Computed values

Task: estimate the PBE0-D3(BJ)//ωB97X-D3(BJ) result for gaseous SiCl2I2 (name: dichlorodiiodosilane).
Answer: vertical ionization energy 9.46 eV and adiabatic ionization energy 9.29 eV

Task: estimate the rev-vdW-DF2 with spin-orbit coupling result for an antiparallel bilayer of HfS2 in AbC AcB stacking (at +4% biaxial strain, sites lettered from the bottom, anions in capitals) (remark: not checked against measurements).
Answer: mean electrostatic potential at the upper layer's atoms minus the lower's -1.3 mV

Task: estimate the r2SCAN+rVV10 result for Ta adatom on freestanding h-BN monolayer with a one-ring, six-atom pore, 6 rim atoms each bonded to one H (remark: this method missed its lab check; a lower state that displaces an atom of the sheet isn't counted).
Answer: binding energy (at its deepest site, against the free atom, positive if bound) 1.66 eV, energy relative to bulk Ta (at its deepest site) 6.64 eV and energy relative to an adatom on the pristine sheet (at its deepest site) -0.86 eV

Q: What does r2SCAN-D4//ωB97X-D3(BJ) give for the gas-phase dissociative electron attachment e⁻ + BiBr2 → BiBr + Br⁻ (remark: not checked against measurements)?
A: The thermochemical threshold energy at 0 K is -0.97 eV.

Q: What does LAK + a wind-force scattering model give for the exchange of a host Si atom with a neighboring Si vacancy in TiSi2 (space group Cmcm, #63) (Si(4c) → Si(4c) jump between equivalent sites, d = 2.38 Å, fractional displacement (0, 0.12, 0.5), site with nearest neighbor Si at 2.38 Å) (remark: the same calculation in r2SCAN missed its lab check; the scattering model may not suit this case; its sign is often wrong in transition metals)?
A: The electron-wind coefficient K, the wind's effective charge times the resistivity (negative if pushed along the electron flow) (current along the jump) is 40 μΩ cm.

Q: What does DFT (PBEsol) give for the (10-16) twin boundary in WC-type TaN (remark: not checked against measurements)?
A: The grain boundary energy is 2.688 J/m².

Task: estimate the DFT (r2SCAN) result for an O atom (bonded to 1 In and 2 Ga; to 1 In, 2 Ga and 1 Zn without the defect; 3.93 Å from the defect) at interstitial H (charge -1; as H on metal; nearest metals Ga at 1.7 Å, Zn at 1.8 Å, Zn at 2.1 Å, Zn at 3.3 Å and Ga at 3.7 Å) in low-density amorphous InGaZnO4 (5.53 g/cm³) (remark: such values missed their lab check; a learned potential made the glass; usually not the lowest form at this charge; includes a lasting rearrangement of the glass).
Answer: quadrupole coupling C_Q of ¹⁷O 3.64 MHz and field-gradient asymmetry η 0.28

Q: What does DFT (PBEsol) give for Al at the coincidence interface of Cu(111) with Ta-terminated trigonal Ta2N(0001) (one solute atom per 0.72 nm², matched at 13:9 surface cells, rotated by 13.9°, Ta2N strained by -1.2% and -1.2%) (remark: the same calculation in r2SCAN missed its lab check; an idealized interface, with no sites tried inside the Ta2N; the conductor would break within itself first)?
A: The Rice-Wang change in the work of separation per solute atom (negative if embrittling) (solute on the Ta2N fracture surface) is 0.59 eV.

Task: estimate the PBE0-D3(BJ)//ωB97X-D3(BJ) result for the gas-phase dissociative ionization e⁻ + BCl3(PMe3) → BCl2(PMe3)⁺ + Cl + 2 e⁻ (remark: not checked against measurements).
Answer: thermochemical threshold energy at 0 K 10.00 eV

Task: estimate the DFT (PBEsol) result for the Σ21 (4-21)[11-2] symmetric tilt grain boundary in CsCl-type RuAl (remark: not checked against measurements).
Answer: grain boundary energy 1.702 J/m²

Task: estimate the ωB97M-V//ωB97X-D3(BJ) result for the dissociation of RuH2(PF3)3 into RuH(PF3)3 and H in the gas phase (remark: not checked against measurements).
Answer: bond dissociation energy at 0 K 3.12 eV

Task: estimate the PBE0-D3(BJ)/SMD//B3LYP-D4 result for the reaction of Si(OH)3-NH2 (SiN cluster model) with liquid water to break the Si-N bond (neat H₂O, 4 added explicit H₂O, associative route other than the lowest-lying one located) (remark: this method missed its lab check; ωB97M-V's Si-N barriers are far below those from measured etch rates).
Answer: Gibbs energy barrier at 25 °C (largest rise from the reactants or any minimum reached first) 49.9 kJ/mol

Q: What does LAK on r2SCAN geometries give for an In atom (neighbours O at 2.04, 2.06, 2.12 and 2.21 Å; H at 1.89 Å; nearest metal Zn at 3.01 Å; 1.89 Å from the defect) at interstitial H (charge 0; as H on metal; nearest metals Zn at 1.7 Å, In at 1.9 Å, In at 3.4 Å, In at 3.5 Å and Zn at 3.6 Å) in a-In–Ga–Zn–O with cation ratio In:Ga:Zn = 3:1:1 (remark: a learned potential made the glass; the structure isn't a minimum in HSE06; the isotropic part lacks core polarization; this form is never the stable one in HSE06)?
A: The isotropic ¹¹⁵In hyperfine coupling is -29.0 MHz, the principal ¹¹⁵In hyperfine value (smallest in size) is 9.0 MHz, the principal ¹¹⁵In hyperfine value (middle in size) is -44.0 MHz and the principal ¹¹⁵In hyperfine value (largest in size) is -53.0 MHz.

Task: estimate the r2SCAN on r2SCAN+rVV10 geometries result for an O atom (bonded to O, and to Ru of the surface) of intact adsorbed O2 on bare Ru(0001) (coverage 0.99 per nm²) (remark: at best metastable, as a reacted form is lower).
Answer: Bader charge of O (ground state) -0.42 e, Bader charge of O (with the core hole, counting its charge) -0.35 e and adsorbate's gain of Bader electrons with the core hole (which overstates the charge transfer) 0.85

Q: What does PBE0-D3(BJ) on r2SCAN+rVV10 geometries give for one Cl2 molecule in amorphous SiCN:H dielectric whose H atomic fraction is 21% (represented by Si46N32C26H28) (remark: not checked against measurements; the glass is a bond-switching model; for the intact gas, which may also react with the glass; in some cells the gas is partly an ion, which semilocal DFT favours)?
A: The solution energy at the lowest site (from the free gas, negative if bound, median over 5 cells) is -0.22 eV.

Task: estimate the HSE06 on r2SCAN geometries result for an O atom (bonded to 3 In and 1 Zn; 3.18 Å from the defect) at an O vacancy holding two H (charge +2; as one H on metal and a hydroxyl; the missing O was bonded to 1 In and 3 Zn; nearest metals Zn at 1.8 Å, In at 2.0 Å, Zn at 2.4 Å, Zn at 2.4 Å and In at 3.6 Å) in a-In–Ga–Zn–O with cation ratio In:Ga:Zn = 5:1:6 (remark: such values missed their lab check; a learned potential made the glass; includes a lasting rearrangement of the glass).
Answer: quadrupole coupling C_Q of ¹⁷O 2.38 MHz

Task: estimate the r2SCAN+SOC result for Ti2InC (space group P63/mmc) (remark: not checked against measurements).
Answer: Fermi surface area summed over both spins 15.4 Å⁻², mean Fermi velocity 5.30 ×10⁵ m/s and density of states at the Fermi level 0.281 states/(eV atom)

Task: estimate the ωB97M-V/SMD//B3LYP-D4 result for the second transition state in the aqueous oxidation of the Ge-Si bond of Ge(SiH3)2(OH)-SiH3 (a cluster model of SiGe) by H2O2 (3 further explicit waters, etchant at 1 mol/L, multistep oxidation; at this point: Ge-Si breaks).
Answer: Ge-Si Wiberg bond order (bond to the leaving group) 0.57, intrinsic atomic orbital charge on the central Ge 0.10 e and intrinsic atomic orbital charge on the leaving Si 0.77 e

Task: estimate the DFT (PBEsol) result for polar Pca2₁ Hf0.5Zr0.5O2 with cation-site Gd and anion-site F fractions of 6.25% and 3.12% respectively (mechanically free, single Hf15Zr15Gd2O62F2 SQS, monodomain, long axis as 1, polarization as 3, sign of P taken from the fluorite reference) (remark: not checked against measurements).
Answer: piezoelectric constant d33 -2.3 pm/V, piezoelectric constant d31 -2.4 pm/V, piezoelectric constant d32 -2.4 pm/V, piezoelectric constant d15 -2.9 pm/V, piezoelectric constant d24 8.7 pm/V and piezoelectric constant d33,f of a clamped film (along c) -3.91 pm/V

Task: estimate the LAK on r2SCAN geometries result for Te-substituted InP (F-43m, 1.56% Te occupancy on the P site, 3.1×10²⁰ cm⁻³) (periodic impurity array (q = 0), undoped r2SCAN+rVV10 latt. params., w/o SOC) (remark: not checked against measurements).
Answer: band velocity relative to the undoped band's (corrected for the array's band folding, at the Fermi surface) 1, spectral weight kept by the unfolded band (at the Fermi surface) 98 %, share of the band on Te (at the Fermi surface) 0.9 % and share of the band on the replaced atom before doping (at the Fermi surface) 0.6 %

Task: estimate the CCSD(T)//ωB97X-D3(BJ) result for the dissociation of IrHCl2 into IrHCl and Cl in the gas phase (remark: not checked against measurements).
Answer: bond dissociation energy at 0 K 3.78 eV

Q: What does transition-state theory on HSE06-D3(BJ) on r2SCAN+rVV10 geometries give for a single Xe atom on a pristine freestanding hexagonal SiO2 bilayer (remark: not checked against measurements; rough, by a factor of ten or more; no tunnelling)?
A: The log10 of the rate of crossing the barrier through the sheet in s⁻¹ (per opening, from the gas at 1 bar, 25 °C) is -46.4 and the log10 of the rate of crossing the barrier through the sheet in s⁻¹ (per opening, from the gas at 1 bar, 400 °C) is -17.5.

Q: What does DFT (r2SCAN) give for Ge(i) diffusion in HfZrO4 (space group Pc, #7) (an ordered alloy, path: the lowest for long-range travel along one line, charge 0) (remark: a rival form or path lies close; not checked against measurements)?
A: The migration barrier at a hydrostatic volume change of -1.5% is 1.421 eV, the migration barrier at a hydrostatic volume change of +1.5% is 1.301 eV, the migration barrier at -2% biaxial strain in the (001) plane is 1.370 eV, the migration barrier at +2% biaxial strain in the (001) plane is 1.304 eV, the migration barrier at -1% strain under uniaxial stress along [100] is 1.290 eV and the migration barrier at +1% strain under uniaxial stress along [100] is 1.432 eV.

Task: estimate the B2GP-PLYP-D3(BJ)//ωB97X-D3(BJ) result for the gas-phase ion-pair formation e⁻ + c-C2H4O → C2H3O⁺ (SMILES [CH]1CO1) + H⁻ + e⁻ (parent molecule: ethylene oxide) (remark: not checked against measurements).
Answer: thermochemical threshold energy at 0 K 11.34 eV

Task: estimate the hybrid DFT (HSE06) result for Na at the Ga position in GaN (charge 0, spin 1, about Cs symmetry, nucleus: Na with 4 N at 2.18 to 2.25 Å, part of the defect, 2.25 Å from the atom with the most spin) (remark: the isotropic part lacks core polarization).
Answer: principal ²³Na hyperfine value (smallest in size) -0.24 MHz, principal ²³Na hyperfine value (middle in size) -5.36 MHz and principal ²³Na hyperfine value (largest in size) -19.2 MHz

Task: estimate the HSE06 (partly with r2SCAN force constants) + T-matrix and Boltzmann transport result for Mg on In's site in zinc-blende InP (space group F-43m) (charge -1, no free-carrier scattering, 1e20 defects/cm³) (remark: the same calculation in r2SCAN missed its lab check on dopants that give free carriers; the defect's scattering is probably a little low; the change in the bonds probably reaches beyond the atoms calculated).
Answer: mean phonon-defect scattering rate (0.5 THz) 0.038 ns⁻¹, mean phonon-defect scattering rate (1 THz) 0.67 ns⁻¹, mean phonon-defect scattering rate (1.5 THz) 4.7 ns⁻¹, mean phonon-defect scattering rate (2 THz) 21 ns⁻¹ and mean phonon-defect scattering rate (3 THz) 80 ns⁻¹

Task: estimate the r2SCAN+rVV10 result for O-deficient, Pb-doped monoclinic ZrO2 (P21/c), 6.25% of cation sites holding Pb and 3.12% of O sites empty for charge neutrality (zero external stress, random alloy modelled by one Zr30Pb2O62 SQS).
Answer: effective coordination number of Pb 4.4, mean bond length of Pb 2.351 Å, effective coordination number of Zr 6.5, mean bond length of Zr 2.137 Å, effective coordination number of O 3.3 and mean bond length of O 2.141 Å

Q: What does optB88-vdW//rev-vdW-DF2 give for the reaction CH2* → CH* + H* on Ru/Si-terminated CsCl-type RuSi(110) (remark: the same calculation in rev-vdW-DF2 missed its lab check)?
A: The activation barrier from the adsorbed reactant is 0.27 eV.

Q: What does ωB97M-V//r2SCAN+rVV10 give for the reaction Cl* + H* → HCl(g) (recombinative desorption; both atoms leave one Ge atom) with both atoms from the first of two neighbouring top atoms that aren't dimerised (GeH-Cl and GeH-H) on otherwise H-covered Si(001)-2×1, with its top three layers of Ge (cell cross-section 2.36 nm² parallel to the surface) (remark: r2SCAN+rVV10 missed its lab check on barriers)?
A: The activation barrier is 2.14 eV and the reverse barrier (from the adsorbed products) is 0.77 eV.

Task: estimate the r2SCAN+rVV10//rev-vdW-DF2 result for the reaction SiClI2* → SiI2* + Cl* on Si-terminated Mo3Si(110) (remark: not checked against measurements).
Answer: reaction energy (each species adsorbed separately) 0.32 eV

Task: estimate the r2SCAN+rVV10//rev-vdW-DF2 result for CHNH* dissociation into CH* and NH* on W(110) (remark: the same calculation in rev-vdW-DF2 missed its lab check).
Answer: activation barrier from the adsorbed reactant 0.57 eV

Q: What does ωB97M-V//ωB97X-D3(BJ) give for the reaction OsOCl(g) + e⁻ → OsCl⁺(g) + O(g) + 2e⁻ (remark: not checked against measurements)?
A: The thermochemical threshold energy at 0 K is 14.46 eV.